Calculated properties

[rVV10] Lu2PbCl2 (space group R-3m), nanosheet, layer count 1: formation energy = -1.27 eV per atom
[rev-vdW-DF2] NbW3S7Se (space group Cm), sheet, 1 layer: formation energy = -0.90 eV per atom
[DFT-PBEsol] YTi2Ru3 (space group P4/mmm): formation energy = -0.54 eV per atom
[DFT (r2SCAN)] TiGa2F8 (space group C2/m): formation energy = -3.03 eV per atom
[PET-MAD-S 1.6 (machine-learned potential)] CsLaPbF6 (space group P321): formation energy = -3.51 eV per atom
[MS1] SrPd2Bi (space group Pna21) (remark: doubtful: it includes the strain energy of another functional's geometry): formation energy = -0.67 eV per atom
[DFT (r2SCAN)] SrCa3Pd4Ag4 (space group Pmm2): formation energy = -0.50 eV per atom
[r2SCAN+D3(BJ)] SbSe2 (space group C2/m): formation energy = -0.24 eV per atom
[DFT (r2SCAN)] Ca2Al3 (space group Fdd2): formation energy = -0.28 eV per atom
[DFT (LDA)] Sn3PbSSeTe2 (space group I4mm) (remark: doubtful: it includes the strain energy of another functional's geometry): formation energy = -0.40 eV per atom
[DFT-PBEsol] Hf7Ta (space group Im-3m): formation energy = 0.18 eV per atom
[DFT-PBEsol] IrPdNi4Ge4Si2 (space group I4mm): formation energy = -0.25 eV per atom